Cu2ZnSnSe2S2 (P1) by MS2 (remark: doubtful: it includes the strain energy of another functional's geometry) → energy of mixing from Cu2ZnSnS4 and Cu2ZnSnSe4 in the I-4 structure 3.448 meV/atom